First-principles data

Q: What does r2SCAN+rVV10 give for Zr3Te2S4 (P3m1)?
A: The bulk elastic modulus is 33 GPa.

Task: estimate the DFT (r2SCAN) result for a (101) slab of Li2Sr2Nb3O10 (I4/mmm).
Answer: surface energy γ 1.06 J/m2

Task: estimate the DFT (r2SCAN) result for interstitial O in Zr5RuSb2 (I4/mcm).
Answer: binding energy Eb of one inserted O atom 5.42 eV and volume change on inserting one O atom 9.0 Å^3

Task: estimate the r2SCAN+rVV10 result for verneite (Na2Ca3Al2F14).
Answer: bulk elastic modulus 65 GPa

Q: What does r2SCAN+U give for Pb4Ti3TeO13 (R3m)?
A: The cell volume per atom is 13.3 Å3/atom.

Task: estimate the DFT (r2SCAN) result for the (001) surface of Ni15Zn4Ge (P4/mmm).
Answer: surface energy γ 2.08 J/m2

Q: What does RPBE give for MgAu2Ga (P6_3/mmc) (remark: +1.16 eV and +1.30 eV on other faces)?
A: The N adsorption energy (RPBE) is 0.67 eV.

Q: What does DFT (r2SCAN) give for TlCrTe2 (P-3m1) (remark: the magnetic order is undecided)?
A: The net magnetic moment μ is 0.00 μB/atom.

Task: estimate the HSE06 with spin-orbit coupling where it matters, averaged at 300 K, over all directions result for Cu2HgGeTe3Se (Cm).
Answer: direction-averaged hole mass from HSE06 0.35 mₑ

Task: estimate the HSE06+D3 result for 4H-SnS2.
Answer: cell volume per atom 21.8 Å3/atom

Q: What does HSE06+D3 give for Sb16Se21S3 (P-1)?
A: The enthalpy of formation is -0.28 eV per atom.

Q: What does r2SCAN+rVV10 give for LiGe2As3 (Cc)?
A: The modulus of elasticity in shear is 27 GPa and the E-modulus is 70 GPa.

Task: estimate the DFT (r2SCAN) result for CoCu3Al4 (P4/mmm) (remark: the magnetic order is undecided).
Answer: maximum atomic magnetic moment μ_max 0.88 μ_B, saturation magnetization 0.00 T, absolute value of the spin polarization at EF 0.00 % and energy of the lowest non-ferromagnetic order relative to the ferromagnetic state -7 meV per magnetic atom

Task: estimate the hybrid DFT (HSE06) result for Pb2O3 (P2_1/c).
Answer: calculated Eg^dir 2.17 eV

Q: What does r2SCAN+rVV10 give for CaCdSeS (P3m1)?
A: The bulk elastic modulus is 42 GPa.

Q: What does DFT (r2SCAN) give for GdFeSi (P4/nmm)?
A: The net magnetic moment μ is 1.80 μB/atom.
Measurements on GdFeSi (P4/nmm) find a saturation moment per atom of 2.37 μB (PbFCl type).

Task: estimate the hybrid DFT (HSE06) result for Ca3Nb2O8 (C2/m).
Answer: calculated bandgap energy 5.68 eV

Q: What does DFT (r2SCAN) give for Rh18Zn11B8 (P4/mbm)?
A: The net magnetic moment μ is 0.00 μB/atom.

Q: What does r2SCAN+rVV10 give for a (10-10) slab of Zr6CoAs2 (P-62m) (non-spin-polarized)?
A: The surface energy γ is 1.86 J/m2.

Task: estimate the DFT (r2SCAN) result for Zr4PbC2 (Cmcm).
Answer: net magnetic moment μ 0.00 μB/atom

Q: What does DFT (r2SCAN) give for NdNbO4 (C2/c)?
A: The enthalpy of formation is -3.40 eV per atom.

Q: What does r2SCAN+rVV10 give for Y3U2O10 (C2/m)?
A: The enthalpy of formation is -3.81 eV per atom.

Q: What does r2SCAN+rVV10 give for PbGa2I6 (R3)?
A: The net magnetic moment μ is 0.00 μB/atom.

Q: What does hybrid DFT (HSE06) give for YAg3Te3 (R-3)?
A: The calculated Eg^dir is 1.78 eV and the calculated band-gap energy (incl. SOC) is 1.48 eV.